{"compound": "ZrRh", "space_group": "Pm-3m", "method": "DFT (PBE)", "modulus of rigidity [GPa]": 24, "Young's modulus of elasticity [GPa]": 69}
{"compound": "La2Ni2O5", "space_group": "Imm2", "method": "r2SCAN+U", "density [g cm⁻³]": 6.48, "decomposition energy ΔEd (compound minus competing phases) [meV atom⁻¹]": 172}